DFT results

interstitial N in a TiN(001)/m-HfO2(010)/TiN(001) stack with an excess of 3.7 O per nm², 1.7 Å from the electrode's outer plane at interface 1, 9.4×10¹³ per cm² by DFT-HSE06 (remark: one site in one model; only its sign was checked against measurements) -> shift of the electron barrier (positive if the effective work function rises) 0.09 eV